Computed values

Compound & Symmetry & Functional & Result \\
\hline
monoclinic Ba6TeSe5 & C2/m, no. 12 & r2SCAN + spin-orbit coupling & valence-band Δ_SO 0.52 eV; SOC-induced valence-band spin splitting 0.00 meV; spin-splitting parameter α of the valence band 0.00 eV Å; SOC-induced conduction-band spin splitting 0.00 meV; spin-splitting strength α in the conduction band 0.00 eV Å \\
orthorhombic SrCaZn10 & Pmmm, no. 47 & r²SCAN & 3d orbital population per Zn atom (occupied states) 10; Zn 3d-band center vs. E_F (occupied states) -7.60 eV \\
Nb4Au & Fmmm & r²SCAN & reflectivity (450 nm) 56 %; reflectivity (550 nm) 58 %; reflectivity (633 nm) 64 %; reflectivity (650 nm) 65 % \\
rhombohedral LiCa2IO6 & R-3, no. 148 & r²SCAN & distance to the convex hull 22 meV/atom; cohesive energy 4.40 eV per atom; mass per unit volume 4.43 g/cc; formation energy E_f calculated with spin–orbit coupling (SOC) -1.986 eV per atom \\
monoclinic Na2BaHgF8 & P2/m, no. 10 & r²SCAN & energy separation to the next valence band of the same spin 0.12 eV \\
tetragonal RbLiS & P4/nmm, no. 129 & r²SCAN & magnitude of the Li quadrupole coupling constant 0.094 MHz; maximum lithium nuclear quadrupole resonance (NQR) frequency 0.047 MHz; V_zz(S) 0.58 ×10²¹ V/m²; quadrupole asymmetry parameter for sulfur 0.00; magnitude of the S quadrupole coupling constant 0.968 MHz; maximum sulfur nuclear quadrupole resonance (NQR) frequency 0.484 MHz \\
orthorhombic CsCuGaF6 & Imma, no. 74 & r2SCAN+U & NN Ga–F separation 1.87 angstrom; NN Cu–F separation 1.90 angstrom; NN Cs–F separation 3.09 angstrom \\
hexagonal ZnIn6Sb2 & P-62m, no. 189 & r2SCAN+rVV10 & real permittivity ε′ at 633 nm -32; imaginary part of the dielectric constant at a wavelength of 633 nm 39 \\
tetragonal NiRu2Ga3 & P4/mmm, no. 123 & r²SCAN & formation enthalpy -0.36 eV per atom \\
monoclinic TiMo4Al & C2/m, no. 12 & r²SCAN & interband imaginary permittivity ε″ at 0.5 eV 74; interband imaginary permittivity ε″ at 0.75 eV 51; interband imaginary permittivity ε″ at 1 eV 38; interband imaginary permittivity ε″ at 1.25 eV 32; interband imaginary permittivity ε″ at 1.5 eV 31; interband imaginary permittivity ε″ at 2 eV 30 \\
monoclinic K2SmBiSe4 & P2/m, no. 10 & r2SCAN+rVV10 & mean Bader charge on potassium atoms 0.80 e; mean Bader charge on samarium atoms 1.88 e; mean Bader charge on bismuth atoms 1.21 e; mean Bader charge on selenium atoms -1.17 e \\
trigonal V4Ge2CN & P-3m1, no. 164 & r²SCAN & density of states at the Fermi energy 0.60 per eV per atom \\